DFT results

| formula | symmetry | method | result |
|---|---|---|---|
| Na1 O6 Os1 Sr2 | P2<sub>1</sub>/c, No. 14 | r²SCAN | Bader volume averaged over Na sites 7.2 Å³; Bader volume averaged over Sr sites 16.5 Å³; Bader volume averaged over Os sites 9.2 Å³; Bader volume averaged over O sites 14.1 Å³ |
| Ga1 Sc1 Zn1 | P-6m2, No. 187 | r²SCAN | Bader volume averaged over Sc sites 11.9 Å³; Bader volume averaged over Zn sites 18.7 Å³; Bader volume averaged over Ga sites 21.1 Å³ |
| Cu1 Fe2 Ti3 | P4/mmm, No. 123 | r²SCAN | Bader volume averaged over Ti sites 10.3 Å³; Bader volume averaged over Fe sites 16.9 Å³; Bader volume averaged over Cu sites 17.2 Å³ |
| Cs1 Cu1 K4 Sb2 | R-3m, No. 166 | r2SCAN+rVV10 | Bader volume averaged over Cs sites 39.6 Å³; Bader volume averaged over K sites 24.7 Å³; Bader volume averaged over Cu sites 29.3 Å³; Bader volume averaged over Sb sites 61.5 Å³ |
| UIr2Si2 | P4/nmm | r²SCAN | Bader volume averaged over U sites 19.3 Å³; Bader volume averaged over Ir sites 22.0 Å³; Bader volume averaged over Si sites 10.2 Å³ |
| Ga2 Sn4 Sr3 | C2/m, No. 12 | r²SCAN | Bader volume averaged over Sr sites 21.5 Å³; Bader volume averaged over Ga sites 23.3 Å³; Bader volume averaged over Sn sites 38.9 Å³ |
| Ga1 Ni1 Pd1 Pt1 | F-43m, No. 216 | r²SCAN | Bader volume averaged over Ni sites 10.5 Å³; Bader volume averaged over Pd sites 15.2 Å³; Bader volume averaged over Pt sites 18.2 Å³; Bader volume averaged over Ga sites 10.6 Å³ |
| Ge2 N1 Sc2 Ti2 | I4/mmm, No. 139 | r²SCAN | Bader volume averaged over Sc sites 11.9 Å³; Bader volume averaged over Ti sites 10.3 Å³; Bader volume averaged over Ge sites 29.6 Å³; Bader volume averaged over N sites 11.6 Å³ |
| In1 O1 Y3 | C2/c, No. 15 | r²SCAN | Bader volume averaged over Y sites 21.1 Å³; Bader volume averaged over In sites 43.0 Å³; Bader volume averaged over O sites 14.0 Å³ |
| Fe2HfSi | Cmcm | r²SCAN | Bader volume averaged over Fe sites 14.0 Å³; Bader volume averaged over Hf sites 13.8 Å³; Bader volume averaged over Si sites 14.7 Å³ |
| Ca1 Zn17 Zr1 | R3m, No. 160 | r²SCAN | Bader volume averaged over Ca sites 13.5 Å³; Bader volume averaged over Zr sites 17.1 Å³; Bader volume averaged over Zn sites 15.2 Å³ |
| AlTaO4 | Pbcn | r²SCAN | Bader volume averaged over Al sites 3.1 Å³; Bader volume averaged over Ta sites 9.0 Å³; Bader volume averaged over O sites 12.0 Å³ |
| Bi4 Ca3 Zn2 | C2/m, No. 12 | r2SCAN+rVV10 | Bader volume averaged over Ca sites 15.1 Å³; Bader volume averaged over Zn sites 19.6 Å³; Bader volume averaged over Bi sites 41.7 Å³ |
| Sb1 Se3 Y1 | R-3, No. 148 | r2SCAN+rVV10 | Bader volume averaged over Y sites 15.7 Å³; Bader volume averaged over Sb sites 22.3 Å³; Bader volume averaged over Se sites 35.3 Å³ |
| Ba6 S5 Te1 | C2/m, No. 12 | r2SCAN+rVV10 | Bader volume averaged over Ba sites 28.2 Å³; Bader volume averaged over Te sites 50.5 Å³; Bader volume averaged over S sites 38.4 Å³ |
| Cu2 Ga1 In1 O4 | P-3m1, No. 164 | r²SCAN | Bader volume averaged over Cu sites 15.7 Å³; Bader volume averaged over In sites 10.9 Å³; Bader volume averaged over Ga sites 7.7 Å³; Bader volume averaged over O sites 12.0 Å³ |
| MoFe2P12 | Pbcn | r²SCAN | Bader volume averaged over Mo sites 13.5 Å³; Bader volume averaged over Fe sites 9.9 Å³; Bader volume averaged over P sites 15.3 Å³ |
| C<sub>13</sub>H<sub>14</sub>AgBF<sub>4</sub>N<sub>2</sub>S<sub>2</sub> | P-1, No. 2 | r2SCAN+rVV10 | Bader volume averaged over Ag sites 22.6 Å³; Bader volume averaged over B sites 1.0 Å³; Bader volume averaged over C sites 9.6 Å³; Bader volume averaged over N sites 12.6 Å³; Bader volume averaged over H sites 5.9 Å³; Bader volume averaged over S sites 24.5 Å³ |
| C10H4Cl6N2 | C2/c | r2SCAN+rVV10 | Bader volume averaged over C sites 9.3 Å³; Bader volume averaged over H sites 5.6 Å³; Bader volume averaged over N sites 14.3 Å³; Bader volume averaged over Cl sites 27.6 Å³ |
| C<sub>8</sub>H<sub>16</sub>N<sub>4</sub>O<sub>2</sub> | P2<sub>1</sub>/c, No. 14 | r2SCAN+rVV10 | Bader volume averaged over C sites 6.8 Å³; Bader volume averaged over H sites 5.8 Å³; Bader volume averaged over O sites 13.5 Å³; Bader volume averaged over N sites 11.1 Å³ |
| Cs1 Eu1 O2 | P6<sub>3</sub>/mmc, No. 194 | r²SCAN | Bader volume averaged over Cs sites 29.6 Å³; Bader volume averaged over Eu sites 16.0 Å³; Bader volume averaged over O sites 15.9 Å³ |
| B6 Fe4 O12 S1 | Cm, No. 8 | r2SCAN+U | Bader volume averaged over Fe sites 11.2 Å³; Bader volume averaged over B sites 1.2 Å³; Bader volume averaged over O sites 12.4 Å³; Bader volume averaged over S sites 28.1 Å³ |
| Ga1 Ru3 Ti4 | P4/mmm, No. 123 | r²SCAN | Bader volume averaged over Ti sites 9.7 Å³; Bader volume averaged over Ru sites 20.0 Å³; Bader volume averaged over Ga sites 18.7 Å³ |
| Ge2 Pt1 Y1 | Cmcm, No. 63 | r²SCAN | Bader volume averaged over Y sites 16.1 Å³; Bader volume averaged over Pt sites 24.0 Å³; Bader volume averaged over Ge sites 19.1 Å³ |